Simulation summary

Within r2SCAN meta-GGA, AgLiTa2O6 (Cmmm) (on the lattice of NaLiTa2O6) is found to have a hole mass (harmonic mean over directions) of 0.935 m_e.
Within DFT (PBEsol), an isolated sheet of ZrSSe (strained +2% along both in-plane axes) is found to have a hole mass (harmonic mean over directions) of 0.202 m_e, an energy relative to the unstrained cell of 8.017 meV/atom and a mean in-plane stress, positive in tension of 1.613 N/m.
Within DFT (PBEsol), CsKY2Cd2N4 (I-42m) (remark: doubtful: the gap is so narrow that the bands may be inverted) is found to have a hole mass (harmonic mean over directions) of 1.729 m_e.
Within r2SCAN+D3(BJ), Hf3ZrS5Se3 (Cm, #8) (under biaxial strain of -0.5% in the (100) plane) is found to have a hole mass (harmonic mean over directions) of 0.298 m_e, an energy relative to the unstrained cell of 0.624 meV/atom and a mean in-plane stress, positive in tension of -0.839 GPa.
β-GaSe (P63/mmc) was studied in DFT-LDA, where its hole mass (harmonic mean over directions) equals 0.195 m_e. Experiment gives it a hole mass of 0.2 m_e (hexagonal, along c).
Within WC, an isolated sheet of WSeTe is found to have a hole mass (harmonic mean over directions) of 0.546 m_e.
scacchite (MnCl2) was studied in mBJ (remark: not the ground state; doubtful), where its hole mass (harmonic mean over directions) equals 2.090 m_e.
Within DFT (PBEsol), Ba2ZrSnO6 (Fm-3m) (at 2 GPa) (remark: doubtful) is found to have a hole mass (harmonic mean over directions) of 1.176 m_e.
Within DFT (PBE), an isolated sheet of BiSbS3 (remark: doubtful) is found to have a hole mass (harmonic mean over directions) of 0.583 m_e.
Within DFT (PBEsol), LaPb2TaO6 (R-3, #148) (remark: doubtful) is found to have a hole mass (harmonic mean over directions) of 0.762 m_e.
Pb3ZrTi2O9 (Cm, #8) was studied in DFT-LDA, where its hole mass (harmonic mean over directions) equals 0.509 m_e.
Within GLLB-SC, AgBr (Cmcm, #63) is found to have a hole mass (harmonic mean over directions) of 0.794 m_e. In the lab, AgBr (Fm-3m) shows a hole mass of 0.79 m_e (single crystal, polaron mass; one of two values from band anisotropy, cyclotron resonance).